Calculated properties

r2SCAN meta-GGA run on Cu2GeTe2Se in Cmc21 finished: λ (r2SCAN, 0.1 holes/atom) = 0.24, logarithmic average frequency of the Eliashberg function α²F(ω) from r2SCAN with 0.1 doped holes per atom = 9.3 meV, r2SCAN superconducting transition temperature from anisotropic theory with 0.1 holes per atom = 0.0 K, SC transition temperature (r2SCAN, hole-doped, 0.1 h⁺/atom) = 0.0 K
r2SCAN meta-GGA run on Ga2SiS in No. 122 finished: λ (r2SCAN, 0.1 holes/atom) = 1.18, logarithmic average frequency of the Eliashberg function α²F(ω) from r2SCAN with 0.1 doped holes per atom = 15.2 meV, r2SCAN superconducting transition temperature from anisotropic theory with 0.1 holes per atom = 16.1 K, SC transition temperature (r2SCAN, hole-doped, 0.1 h⁺/atom) = 16.0 K
r2SCAN meta-GGA run on AgCuZnSiTe4 in No. 82 finished: λ (r2SCAN, 0.1 holes/atom) = 0.27, logarithmic average frequency of the Eliashberg function α²F(ω) from r2SCAN with 0.1 doped holes per atom = 8.6 meV, r2SCAN superconducting transition temperature from anisotropic theory with 0.1 holes per atom = 0.0 K, SC transition temperature (r2SCAN, hole-doped, 0.1 h⁺/atom) = 0.0 K